Computed values

crystal; system; theory; remark; principal ²⁷Al hyperfine value (smallest in size) [MHz]; principal ²⁷Al hyperfine value (middle in size) [MHz]; principal ²⁷Al hyperfine value (largest in size) [MHz]
w-AlN; Mg_Al–Hf_Al center, charge -1, spin 1/2, about Cs symmetry, nucleus: Al with 4 N at 1.89 to 1.93 Å, 2.98 Å from the atom with the most spin, mean of 2 alike; DFT-HSE06; the isotropic part lacks core polarization; 4.14; 4.17; 28.1
corundum (Al2O3); Li_Al, charge -1, spin 1/2, about C1 symmetry, nucleus: Al with 6 O at 1.86 to 1.95 Å, 1.92 Å from the atom with the most spin; DFT-HSE06; the isotropic part lacks core polarization; -14.9; -17.9; -18.1